Calculated properties

Calculations on the loss of one H atom from adsorbed CH3C(CH2)OH to the Ir(100) surface, leaving CH3C(CH)OH* and H* with rev-vdW-DF2 (remark: this method missed its lab check) yield an activation barrier from the adsorbed reactant of 0.32 eV and an energy of the transition state relative to the gas-phase reactant of -1.51 eV. With LAK on r2SCAN geometries, we obtain for an O atom (neighbours Zn at 1.93 Å (which has 4 O), Zn at 1.95 Å (4 O), Zn at 1.99 Å (4 O), Zn at 2.04 Å (3 O); 2.34 Å from the defect) at an O vacancy holding one H (charge -1; as H on metal; the missing O was bonded to 1 In and 3 Zn; nearest metals Zn at 1.6 Å, Zn at 1.9 Å, In at 2.1 Å, Zn at 2.5 Å and Zn at 3.1 Å) in amorphous In-Zn oxide (In:Zn = 1:5) (remark: such values missed their lab check; a learned potential made the glass; it may ionize in a larger cell; metals trap two of the electrons, and in HSE06 such forms are almost never as stable as charge +1) a quadrupole coupling C_Q of ¹⁷O of -1.25 MHz and a field-gradient asymmetry η of 0.56. Calculations on the etch step (*Si)3SiI + I2(g) → (*Si)2SiI2 + *SiI (I2 breaking the Si-Si back bond) on Si(111), with one H on each top Si atom (1.15 nm² cell) with r2SCAN+rVV10 (remark: a ligand bridges two atoms, which the equation doesn't show; other bonds change too) yield a zero-point correction to the reaction energy (from the separated reactants to the product) of 0.00 eV. With HSE06 on r2SCAN geometries, we obtain for a Zn atom (neighbours O at 2.05, 2.10, 2.10 and 2.23 Å; H at 1.70 Å; nearest metal Zn at 2.80 Å; 1.7 Å from the defect) at an O vacancy holding one H (charge -1; as H on metal; the missing O was bonded to 2 In and 1 Zn; nearest metals In at 1.4 Å, In at 2.0 Å, Zn at 3.1 Å, Zn at 3.2 Å and In at 3.7 Å) in amorphous In-Zn mixed oxide with a molar In-to-Zn ratio of 2:1 (remark: such values missed their lab check; a learned potential made the glass; metals trap two of the electrons, and in HSE06 such forms are almost never as stable as charge +1; includes a lasting rearrangement of the glass; the sign means little, as η is near 1) a quadrupole coupling C_Q of ⁶⁷Zn of -9.7 MHz and a field-gradient asymmetry η of 0.94. Calculations on the reaction CH3* → CH2* + H* on Si-terminated Mo5Si3(110) with harmonic transition-state theory on rev-vdW-DF2 (remark: this method missed its lab check on barriers; the barrier may be too low, as DFT didn't follow the whole path) yield a log10 of the forward rate constant in s⁻¹ (200 °C) of 4.6, a log10 of the forward rate constant in s⁻¹ (300 °C) of 6.1, a log10 of the forward rate constant in s⁻¹ (400 °C) of 7.1 and a log10 of the backward rate constant in s⁻¹ (300 °C, per site at unit coverages) of 5.5. With PBEsol on HSE06 geometries, we obtain for a chromium-for-aluminum substitution (Cr_{Al}) in aluminum nitride (-2 charge state, S = 5/2, near-C3v symmetry) a net spin on all the Al atoms of 0.46 electrons, a net spin on all the Cr atoms of 4.00 electrons and a net spin on all the N atoms of 0.54 electrons. Calculations on an O atom (bonded to 2 In, 1 Ga and 1 Zn; 2.91 Å from the defect) at an O vacancy with one H 2.2 Å away (charge -1; as H on metal; the missing O was bonded to 1 In and 2 Ga; the metals nearest to the vacant site are Ga at 1.0 Å, Ga at 1.8 Å, In at 2.7 Å, In at 3.0 Å and Zn at 3.4 Å) in non-crystalline In–Ga–Zn oxide with [In]:[Ga]:[Zn] = 2:1:1 with r2SCAN (remark: not checked against measurements; a learned potential made the glass; metals trap two of the electrons, and in HSE06 such forms are almost never as stable as charge +1; without the cell's charged background, about 0.2 eV higher per unit of positive charge; with the core hole its sign may differ) yield an initial-state O 1s binding-energy shift (relative to its element's mean in the defect-free film) of 0.33 eV and an initial-state O 1s binding-energy shift (relative to the same atom without the defect) of -0.17 eV. Calculations on an O atom (of a hydroxyl; neighbours Zn at 2.03 Å (which has 4 O), Zn at 2.11 Å (5 O), In at 2.18 Å (6 O); H at 0.983 Å; 0.98 Å from the defect) at interstitial H (charge +1; as a hydroxyl; nearest metals In at 2.5 Å, Zn at 2.5 Å, Zn at 2.5 Å, Ga at 2.9 Å and In at 3.2 Å) in non-crystalline In–Ga–Zn oxide with [In]:[Ga]:[Zn] = 1:1:2 with r2SCAN with a full core hole (remark: such values missed their lab check; a learned potential made the glass) yield a shift of the onset of the O K-edge absorption (relative to the same atom without the defect) of 2.14 eV and a shift of the centroid of the O K-edge absorption (relative to the same atom without the defect) of 0.54 eV. Calculations on B diffusing outward at the Nb(110) surface (1.6 B atoms/nm², from the most stable subsurface site within 2.15 Å of the surface to the most stable surface site) with RPBE + harmonic transition-state theory on rescaled rev-vdW-DF2 geometries and vibrations (remark: not checked against measurements) yield a log10 of the rate constant in s⁻¹ (200 °C) of 3.4, a log10 of the rate constant in s⁻¹ (300 °C) of 5.1 and a log10 of the rate constant in s⁻¹ (400 °C) of 6.3. Calculations on Al(CH3CH(CH2)CH3)I2 adsorbed on Al/Cu-terminated η2-CuAl(001) (axes b < c < a) with rev-vdW-DF2 (remark: this method missed its lab check) yield an adsorption energy (negative if bound) of -2.47 eV and a formation energy (against Al(s), CH4(g), HI(g) and H2(g)) of -1.87 eV. Calculations on interstitial O in amorphous In-Ga-Zn oxide (In:Ga:Zn = 2:1:2) (at a site where it rests at charge 0 as a peroxide ion, with O bonded to Ga at 1.88 Å, In at 2.24 Å, and O bonded to In at 2.19 Å, In at 2.24 Å, Fermi level at the conduction band minimum, against ½O2) with HSE06 (relaxed in HSE06) (remark: a learned potential made the glass; not checked against measurements, and a related check on crystals missed; one site in one model) yield a formation energy (charge 0) of 0.96 eV. With HSE06-D3(BJ)//r2SCAN+rVV10, we obtain for the reaction O-H* + Si(OMe)4 + H2O → O-Si(OMe)3* + MeOH + H2O (first ligand exchange) on α-cristobalite SiO2(101) at a hydroxyl coverage of 4.9 nm⁻² (one OH per silanol Si) (1.63 nm² surface cell) (remark: r2SCAN+rVV10 missed its lab check on barriers; the saddle covers only part of the step) an activation barrier (from the adsorbed state) of 1.29 eV, a transition-state energy (relative to the separated reactants) of -0.60 eV and a reverse barrier (from the adsorbed products) of 1.25 eV.